formula	space group	system	method	volume [Å³ per atom]
HfRuCoAl	F-43m	-	MACE-MPA-0 (machine-learned potential)	14.6
Ba2CN2BrI	Cm	at 6 GPa	DFT (PBEsol)	23.7